4H-SiC (space group P6_3mc, hexagonal), Rh-for-C substitution, 4H polytype, quasi-cubic (k) C site, charge +1, no free-carrier scattering, 1e20 defects/cm³, averaged over directions by PBEsol (partly with r2SCAN force constants) + T-matrix and Boltzmann transport (remark: the same calculation in r2SCAN missed its lab check on dopants that give free carriers; the defect's scattering is probably a little low; from a small supercell, whose images affect the defect strongly) -> lattice thermal conductivity at 300 K (with only the defect's force-constant change) 198 W/(m K)